SnSi$_{4}$CGe$_{4}$ (I$\bar{4}$m2), B$_{C}$, 1 out of 5 / HSE06 hybrid DFT / substitutional energy -1.31 eV
NbV2Sn2S10 (P-3m1), Hf substituting for Sn, 1 in 6 / PBEsol+DMFT / largest persistent d-electron local moment in the paramagnet 0.927 Bohr magnetons / highest instantaneous on-site magnetic moment of the d electrons 1.939 Bohr magnetons
intermetallic LiLaPtSn (F$\bar{4}$3m), Ni$_{Pt}$, 1 out of 8 / PET-OMat-S (machine-learned potential) / substitutional energy 1.22 eV
LuCoH3 (Cmcm), (100) surface, 3.5 Å film / HSEsol / theoretical band-gap energy 0.93 eV
AlCoF6 (#148), (10-10) facet, 7.2 Å thick / DFT-LDA / max. atomic spin moment m$_{s}$ 3.036 Bohr magnetons
intermetallic Sr$_{2}$Au$_{3}$Zn$_{4}$Sn (P$\bar{4}$m2), neutral V$_{Au}$ (4-fold site), vs. pure elements, 30 atoms/cell / r2SCAN meta-GGA / E$_{form}$ 1.06 eV
(100)-oriented intermetallic PdCuIn$_{4}$ surface (I422), film 6.6 angstroms in thickness / PET-OMAD-S (machine-learned potential) / specific surface energy 0.81 J m-2
intermetallic TaW$_{3}$ (Immm) / DFT-LDA / theoretical band-gap energy 0.00 eV
ordered ZrW$_{0.5}$Mo$_{0.5}$C$_{2}$ (P2/m), neutral V$_{C}$ (next to 1 Mo, 2 W and 3 Zr), supercell size: 32 atoms / GGA-PBEsol / DOS near E$_{F}$ (about ±0.4 eV) 0.324 states/eV per atom
(010)-oriented ordered Cs$_{0.4}$Li$_{0.6}$At surface (C2/m), film 7.2 angstroms in thickness / HSEsol / theoretical band-gap energy 3.62 eV
intermetallic Ti$_{2}$CdAu (P2$_{1}$/m) / PET-OMat-S (machine-learned potential) / volume 18.0 Å^3/atom
Sr2CaAg2Al7 (C2/m), Cd substituting for Al (6-fold site), 1 in 21 / mBEEF (remark: doubtful: it includes the strain energy of another functional's geometry) / substitutional energy 0.11 eV